First-principles data

F/W(110) at a coverage of 4.7 atoms/nm², recoil ejection of W from the surface, W kicked along the outward surface normal with 11.67 eV, bonded by 10 W-W and 1 W-F bonds, 1.59 Å beneath the topmost atom, 0.85 nm² supercell, T = 0 K, single trajectory by r²SCAN molecular dynamics -> normal translational energy En of W at time 157.01 fs 1.62 eV, normal translational energy En of W at time 199.51 fs 1.18 eV, normal translational energy En of W at time 245.27 fs 0.97 eV